Computed values

[r2SCAN] amorphous ternary oxide containing indium and zinc in a mole ratio of 1 to 5, H on metal at an O vacancy holding one H (charge +1) (remark: such values missed their lab check, which had only other elements; a learned potential made the glass; some sites include a lasting rearrangement of the glass): mean abs(C_Q) for ²H over 19 sites = 0.048 MHz, smallest absolute ²H quadrupole coupling constant C_Q among 19 sites = 0.027 MHz, largest ²H NMR quadrupolar coupling magnitude C_Q in a set of 19 sites = 0.065 MHz, ²H C_Q magnitude std. dev. (1σ, 19 sites) = 0.011 MHz, ²H quadrupole coupling constant magnitude C_Q averaged over the 7 sites where the ²H bonds to 1 In and 1 Zn = 0.047 MHz, mean abs(C_Q) of ²H over 7 sites coordinated by 2 Zn = 0.054 MHz